rhombohedral Ti3NbC4 (space group R-3m, rhombohedral), nitrogen substitutional on carbon (next to 6 Ti), sublattice concentration 1/16 by GGA-PBE -> substitution energy -1.81 eV
hexagonal HgCaGeSe3 (space group P-6, hexagonal), indium substitutional on germanium, sublattice concentration 1/6 by MACE-MPA-0 (machine-learned potential) -> substitution energy -0.71 eV
rocksalt AgBr (space group Fm-3m, cubic), sulfur substitutional on bromine, sublattice concentration 1/16 by optB88-vdW (remark: doubtful: it includes the strain energy of another functional's geometry) -> substitution energy 1.30 eV
BaPbTi2O6 (space group I4mm), Zr substituting for Ti, 1 in 6 by GGA-PBEsol -> substitution energy -0.70 eV